DFT results

- rhombohedral Sr4NiO6 (R-3c): DD-RSH-CAM calculated widest gap near the Fermi level 4.196 eV, calculated gap between filled and empty levels 4.196 eV
- SrBi2HfO6 (R3): HSE06 calculated widest gap near the Fermi level 4.271 eV, calculated gap between filled and empty levels 4.271 eV